Mg3ZnSeS2Te (space group Pmm2) | B1WC (remark: doubtful: it includes the strain energy of another functional's geometry) | energy of mixing from Mg3ZnSe3Te and Mg3ZnS3Te in the Pmm2 structure 9.428 meV/atom